CHGNet 0.3.0+D3(BJ) (machine-learned potential) predicts that GeO$_{4}$Ti (P$\bar{4}$2$_{1}$m, No. 113) (-2.25% equibiaxial strain in (001), other strain components zero) has an energy relative to the unstrained cell of 14.40 meV/atom and a mean in-plane stress, positive in tension of -10.96 GPa. DFT-PBEsol predicts that ScInAlN3 (Cm) (-1.2% biaxial strain in the (001) plane) has an energy relative to the unstrained cell of 3.117 meV/atom and a mean in-plane stress, positive in tension of -3.092 GPa. PET-OMAD-S (machine-learned potential) gives a sheet of Mo$_{3}$SSe$_{3}$Te$_{2}$ (+0.5% in-plane biaxial strain) an energy relative to the unstrained cell of 0.571 meV/atom and a mean in-plane stress, positive in tension of 0.596 N/m. DFT-PBEsol predicts that Pb$_{2}$S$_{2}$SeSn (Imm2, No. 44) (under uniaxial strain of -1% in the [100] direction) has an energy relative to the unstrained cell of 0.550 meV/atom and a uniaxial stress, positive in tension of -0.621 GPa.